First-principles data

- the reaction TiCl4* → TiCl3* + Cl* on Al-terminated Al3Ti(110) precovered with 17.1 Al per nm², 1.4 nm² cell: optB88-vdW//rev-vdW-DF2 (remark: the same calculation in rev-vdW-DF2 missed its lab check on clean surfaces' barriers; DFT didn't follow the whole path) energy of the transition state relative to the gas-phase reactant -0.61 eV, energy of the transition state less that on the clean surface, both relative to the gas 1.22 eV
- near-interface Si dangling bond backed by three N, Si3N4 on GaN(1-100), 4.5 Å into the amorphous Si3N4 from interface 1, total charge 0, reaction: Si• + H2 → Si-H + H: r2SCAN+rVV10 (remark: one path at one site in one model; the released atom ends up bonded, not free; not checked against measurements) energy of the initial state relative to the neutral dangling bond alone and H2 in the gas 0.42 eV, energy of the transition state relative to the neutral dangling bond alone and H2 in the gas 0.86 eV
- ordered Hf0.5Zr0.5O2 [No. 7], H_i-Sc_Hf complex, polar orthorhombic phase, Hf and Zr in alternate (001) planes, charge +1, spin 1/2, about C1 symmetry, nucleus: O with 2 Hf at 2.02 to 2.23 Å and 1 Zr at 2.17 Å, 2.57 Å from the atom with the most spin: HSE principal ¹⁷O hyperfine value (smallest in size) -0.06 MHz, principal ¹⁷O hyperfine value (middle in size) 0.24 MHz, principal ¹⁷O hyperfine value (largest in size) -47.5 MHz, core-polarization part of the isotropic ¹⁷O hyperfine coupling 13.4 MHz
- a-InGaZnO (In:Ga:Zn = 2:1:3), O atom (bonded to 3 In and 1 Zn at 2.00 to 2.59 Å), non-defective cell, melt-quench realization 6: r²SCAN (remark: such values missed their lab check; a learned potential made the glass; the sign means little, as η is near 1) quadrupole coupling C_Q of ¹⁷O 2.98 MHz, field-gradient asymmetry η 1